First-principles data

According to r2SCAN, N substituting for C (site 2 of 3) in ZrTa4C5 (R-3m) (1 in 20) (remark: doubtful) has a substitution energy of -1.35 eV. According to PBEsol, a neutral Cd-on-Na antisite (site 1 of 2) in Na3Li3CdBr8 (C2/m) (30-atom cell) has an average outward movement of the atoms coordinating the defect site of 0.040 angstrom and a greatest distance moved by any host atom of 0.060 angstrom. Measurements on Ta2O5 (phase not stated) find a band gap of 4.0 eV (n-type). According to revPBE, a (010)-oriented surface of Ta2O5 (tantalum pentoxide) (Cmmm) (6.5 Å slab) has a computed E_gap of 1.99 eV. According to MACE-MPA-0 (machine-learned potential), neutral interstitial molybdenum in SiMoN2 (P3m1) (36 atoms per supercell, pure elements as reference) has a defect formation energy of 3.55 eV.